According to DFT (PBEsol), RuCo3Si8 (Cmmm) (-1.5% biaxial strain in the (001) plane) has a longest Ru–X distance (X = first-shell neighbor) of 2.406 Å and a strain along the (001) plane normal of 1.679 %.

According to DFT (PBEsol), Al3NiRu2 (Cmmm, orthorhombic) (biaxial ε∥ = -1.5%, (001) plane) has a longest Ru–X distance (X = first-shell neighbor) of 3.053 Å and a strain along the (001) plane normal of 1.145 %.

At the DFT (PBEsol) level, Ru7Co (Amm2) shows a longest Ru–X distance (X = first-shell neighbor) of 2.702 Å.

According to r2SCAN meta-GGA, TaVRu2 (P4/mmm) (-2.25% biaxial strain in the (001) plane) (remark: doubtful) has a longest Ru–X distance (X = first-shell neighbor) of 2.993 Å.